BaCaB2O5 (P21/c): theory against experiment

Density: lab: 3.759 g/cm³ (single crystal, calculated from X-ray cell, X-ray diffraction) | calculated: DFT (r2SCAN) 3.74 g/cm³